Simulation summary

Crystal & Case & Method & Remark & Result \\
\hline
NiSi$_{2}$ deposition on Si-terminated NiSi$_{2}$(111) by thermal ALD with alternating exposures to first (η⁵-C5H5)Ni(η³-C3H5) and then SiH$_{4}$ & doses: 10 Pa for 2 s then 100 Pa for 10 s, with 5 s purges & a mean-field microkinetic model on rev-vdW-DF2 (worse than guessing on published processes) & this model missed its lab check; growth from the precursor alone may be false; the model has no sink for the precursor's carbon, so any that stays limits growth; no growth of NiSi2, with solid C favoured; that may be false, as this functional puts deposition too far uphill & net Ni atom uptake per ALD cycle at 200 °C 0.019 atoms/nm²; net Si atom uptake per ALD cycle at 200 °C 0.0096 atoms/nm² \\
thermal ALD cycle Ni(CH$_{2}$CHCH$_{2}$)$_{2}$ → purge → SiH$_{3}$CH$_{3}$ → purge for NiSi on the Ni/Si-terminated (111) surface of NiSi & doses: 10 Pa for 2 s then 100 Pa for 10 s, with 5 s purges & a mean-field microkinetic model on rev-vdW-DF2 (worse than guessing on published processes) & this model missed its lab check; growth from the precursor alone may be false; the model has no sink for the precursor's carbon, so any that stays limits growth; unlimited, CVD-like growth from an endless supply of gas, off the film's composition, with solid C favoured; the amount may depend on the film's assumed reach; the precursor alone deposits more if its residues can form a compound & net Ni atom uptake per ALD cycle at 400 °C 44 atoms/nm²; net Si atom uptake per ALD cycle at 400 °C 88 atoms/nm² \\
thermal ALD of Ni2Si on Ni-terminated δ-Ni2Si(100) (axes b < a < c) from Ni(CH2CHCH2)Cp, then SiCl4, then H2 & doses: 10 Pa for 2 s then 100 Pa for 10 s then 100 Pa for 10 s, with 5 s purges & a mean-field microkinetic model on r²SCAN+rVV10//rev-vdW-DF2 (worse than guessing on published processes) & this model missed its lab check; growth from the precursor alone may be false; the precursor already loosens a ligand as it lands; the model has no sink for the precursor's carbon, so any that stays limits growth; self-limited growth, off the film's composition & net Ni atom uptake per ALD cycle at 100 °C 1.4 atoms/nm²; net Si atom uptake per ALD cycle at 100 °C 0.025 atoms/nm²; net Ni atom uptake per ALD cycle at 200 °C 4.2 atoms/nm²; net Si atom uptake per ALD cycle at 200 °C 0.57 atoms/nm² \\